compound  system  functional  remark  result
initially clean α-Al2O3(0001) after 1:2 replacement of oxygen by chlorine (0.7 O nm⁻² replaced)  reaction O(surface) + 2 HCl(g) → 2 Cl(surface) + H2O(g), surface area of 1.37 nm² per cell  rev-vdW-DF2//r²SCAN+rVV10  not checked against measurements  mean reaction energy (from zero up to this coverage) -1.69 eV
structurally rearranged NH2- and NH-functionalized amorphous Si3N4 with bromine in place of 1.7 NH2 groups per square nanometer  reaction NH2(surface) + 1/2 Br2(g) → Br(surface) + 1/2 N2(g) + H2(g), surface area of 1.16 nm² per cell  RPBE//r²SCAN+rVV10  not checked against measurements; its edge-sharing tetrahedra may be unusually reactive; one patch of a glass that a learned potential made  mean reaction energy (from zero up to this coverage) -0.08 eV
Cl-covered Cu(111) at a coverage of 9.1 Cl atoms/nm², starting from the clean surface  reaction 1/2 Cl2(g) → Cl(surface), surface area of 0.66 nm² per cell  r²SCAN+rVV10  this method missed its lab check  mean reaction energy (from zero up to this coverage) -1.93 eV; mean reaction energy (from 6.1 per nm² up to this coverage) -1.11 eV
rearranged OH-terminated amorphous InGaZnO4 with 1.7 OH/nm² replaced by Br  reaction OH(surface) + 1/2 Br2(g) → Br(surface) + 1/2 O2(g) + 1/2 H2(g), surface area of 1.16 nm² per cell  r²SCAN+rVV10  not checked against measurements; one patch of a glass that a learned potential made  mean reaction energy (from zero up to this coverage) 1.01 eV
rearranged model of F-containing a-SiO2 with HF adsorbed at an areal density of 5.5 nm⁻²  reaction HF(g) → HF(surface, split or whole), surface area of 1.45 nm² per cell  RPBE//r²SCAN+rVV10  not checked against measurements; a rebuilt layer, which a real surface needn't reach; one patch of a glass that a learned potential made  mean reaction energy (from zero up to this coverage) -0.55 eV; mean reaction energy (from 4.1 per nm² up to this coverage) -0.71 eV
HfO2(-111) (monoclinic, initially bare) after O → S substitution at 5.3 nm⁻²  reaction O(surface) + H2S(g) → S(surface) + H2O(g), surface area of 1.31 nm² per cell  RPA@PBEsol//r²SCAN+rVV10  not checked against measurements  mean reaction energy (from zero up to this coverage) 0.14 eV
surface obtained by adsorbing 5.1 HF per nm² on the bare (111) face of bixbyite-structured In2O3  reaction HF(g) → HF(surface, split or whole), surface area of 1.78 nm² per cell  RPBE//r²SCAN+rVV10  not checked against measurements; a rebuilt layer, which a real surface needn't reach  mean reaction energy (from zero up to this coverage) -0.88 eV; mean reaction energy (from 3.4 per nm² up to this coverage) -0.57 eV
HCl-adsorbed InP(110) (surface density 6.1 HCl nm⁻², no preadsorbed species)  reaction HCl(g) → HCl(surface, split or whole), surface area of 1.47 nm² per cell  r²SCAN+rVV10  this method missed its lab check on metals; a rebuilt layer, which a real surface needn't reach  mean reaction energy (from zero up to this coverage) -1.32 eV; mean reaction energy (from 4.1 per nm² up to this coverage) -0.50 eV
reconstruction of the F-bearing fluorinated (-111) facet of m-ZrO2, with 3.0 O removed per nm² and 2 F put in place of each  reaction O(surface) + 2 HF(g) → 2 F(surface) + H2O(g), surface area of 1.33 nm² per cell  RPBE//r²SCAN+rVV10  not checked against measurements; a rebuilt layer, which a real surface needn't reach  mean reaction energy (from zero up to this coverage) -0.95 eV; mean reaction energy (from 2.3 per nm² up to this coverage) -0.49 eV
initially bare Al(100), after adsorbing 3.1 F per nm²  reaction 1/2 F2(g) → F(surface), 1.27 nm² cell  r²SCAN+rVV10  this method missed its lab check; a rebuilt layer, which a real surface needn't reach  mean reaction energy (from zero up to this coverage) -4.64 eV; mean reaction energy (from 0.8 per nm² up to this coverage) -4.73 eV
Cl-covered RuAl(110) at a coverage of 1.0 Cl atoms/nm², starting from the clean surface  reaction 1/2 Cl2(g) → Cl(surface), surface area of 1.00 nm² per cell  rev-vdW-DF2//r²SCAN+rVV10  r2SCAN+rVV10 missed its lab check; r2SCAN+rVV10's magnetism here may be an artefact  mean reaction energy (from zero up to this coverage) -2.27 eV
HF-adsorbed AlN(10-10) (surface density 3.2 HF nm⁻², no preadsorbed species)  reaction HF(g) → HF(surface, split or whole), surface area of 0.93 nm² per cell  RPA@PBEsol//r²SCAN+rVV10  not checked against measurements  mean reaction energy (from zero up to this coverage) -3.57 eV
Si(111), with one H on each top Si atom, after replacing 7.8 H per nm² by Cl  reaction H(surface) + 1/2 Cl2(g) → Cl(surface) + 1/2 H2(g), 1.15 nm² cell  RPBE//r²SCAN+rVV10  r2SCAN+rVV10 missed its lab check on metals  mean reaction energy (from zero up to this coverage) -1.43 eV
reconstruction of the fluorinated rutile TiO2 (110) facet with terminally bound and bridging F atoms, after HF adsorption (1.7 molecules nm⁻²)  reaction HF(g) → HF(surface, split or whole), surface area of 1.15 nm² per cell  HSE06//r²SCAN+rVV10  not checked against measurements; a rebuilt layer, which a real surface needn't reach; sensitive to the slab's thickness  mean reaction energy (from zero up to this coverage) -0.70 eV; mean reaction energy (from 0.9 per nm² up to this coverage) -0.72 eV
F-covered GaN(10-10) at a coverage of 2.0 F atoms/nm², starting from the clean surface  reaction 1/2 F2(g) → F(surface), surface area of 0.99 nm² per cell  RPBE//r²SCAN+rVV10  not checked against measurements  mean reaction energy (from zero up to this coverage) -2.54 eV
initially unpassivated, dimerized diamond (100) in the symmetric (2×1) structure, after adsorbing 19.8 fluorine atoms per nm²  reaction HF(g) → F(surface) + 1/2 H2(g), surface area of 1.01 nm² per cell  HSE06//r²SCAN+rVV10  r2SCAN+rVV10 missed its lab check on metals; a rebuilt layer, which a real surface needn't reach; r2SCAN+rVV10's magnetism here may be an artefact; this coverage is unstable against its neighbours, or a lower structure was missed  mean reaction energy (from zero up to this coverage) -0.11 eV